DFT results

With HSE06+SOC, we obtain for ZnS0.875Se0.125/ZnS0.9375Te0.0625 on ZnS0.9375Te0.0625(001) a conduction-band offset (ZnS₀.₉₃₇₅Te₀.₀₆₂₅ minus ZnS₀.₈₇₅Se₀.₁₂₅) of -0.040 eV, a valence-band offset (ZnS₀.₈₇₅Se₀.₁₂₅ minus ZnS₀.₉₃₇₅Te₀.₀₆₂₅) of -0.265 eV, a calculated bandgap of ZnS₀.₈₇₅Se₀.₁₂₅ of 3.168 eV and a calculated bandgap of ZnS₀.₉₃₇₅Te₀.₀₆₂₅ of 2.862 eV.
Calculations on cubic AlP(110)/cubic Si(110), lattice match 2 with r2SCAN+rVV10 with HSE06 band edges (remark: this method missed its lab check) yield a valence-band offset (AlP minus Si) of -1.09 eV and a conduction-band offset (AlP minus Si) of 0.06 eV. When the interface of AlP with Si is measured, the valence band offset is 1.35 eV (Si's edge is the higher).
With r2SCAN+rVV10 with HSE06 band edges, we obtain for Fm-3m ZrB12(110) on Ia-3 Y2O3(110) (remark: this method failed a lab check: a barrier's change between two metals on one substrate) a barrier height Φ_Bn of 1.78 eV and a barrier height Φ_Bp of 3.90 eV.
With r2SCAN+rVV10, we obtain for a film of tetragonal TiAl₃(101) on trigonal Ge₂As₂Te₅(0001) a shortest nearest-neighbor distance across the interface of 2.67 Å and an interface dipole of 0.13 eV.
With DFT-r2SCAN, we obtain for Tl₃Ti deposited on amorphous HfSiO₄ (remark: a learned potential made the glass) a separated-electrode WF of 3.594 eV and a work of separation W_sep without relaxation of 0.335 J/m2.
With DFT-r2SCAN, we obtain for amorphous Si0.9Al0.1O1.67N0.19 on InP (remark: a learned potential made the glass; this method failed its lab check) a ρ (insulator) of 2.316 g/cm³ and an optical dielectric constant of the insulator of 2.297.
With r2SCAN+rVV10, we obtain for Pm-3m SrHg(110) on P31c Si3N4(10-10) a shortest nearest-neighbor distance across the interface of 2.51 Å and an interface dipole of -0.73 eV.
Calculations on Fm-3m Co2FeAl(100) on Fm-3m CaS(100) with r2SCAN+rVV10 with HSE06 band edges (remark: this method failed a lab check: a barrier's change between two metals on one substrate) yield a barrier height Φ_Bn of 0.63 eV and a barrier height Φ_Bp of 2.77 eV.